{"compound": "amorphous InGaZnO4 (cooled at 270 K/ps)", "system": "O atom (bonded to 2 In and 1 Ga; 2.88 Å from the defect) at interstitial H (charge -1; as a hydroxyl; nearest metals Zn at 2.4 Å, Ga at 2.4 Å, Ga at 2.8 Å, Ga at 3.4 Å and Ga at 3.6 Å)", "method": "HSE06 on r²SCAN geometries", "remark": "such values missed their lab check; a learned potential made the glass; metals trap two of the electrons, and in HSE06 such forms are almost never as stable as charge +1; includes a lasting rearrangement of the glass", "C_Q (e²qQ/h) of ¹⁷O [MHz]": 6.22}